Computed values

compound, system, method, remark, quadrupole coupling C_Q of ¹⁷O [MHz]
InGaZnO4 in the amorphous state, "O atom (bonded to 1 In, 2 Ga and 1 Zn; 3.65 Å from the defect) at an O vacancy holding one H (charge -1; as H on metal; the missing O was bonded to 1 In, 1 Ga and 2 Zn; nearest metals Ga at 1.7 Å, Zn at 2.0 Å, Zn at 2.4 Å, In at 3.1 Å and Ga at 3.2 Å)", LAK on r²SCAN geometries, "such values missed their lab check; a learned potential made the glass; it may ionize in a larger cell; metals trap two of the electrons, and in HSE06 such forms are almost never as stable as charge +1", -2.49